| compound | system | method | min. d(H–Zr), adsorbate H to surface Zr [Å] | maximum adsorption-induced C–H bond length change [Å] |
|---|---|---|---|---|
| CH4 on clean monoclinic ZrO2(-111) | intact molecule, surface coverage 0.75 nm^-2 | r²SCAN+rVV10 | 2.64 | 0.006 |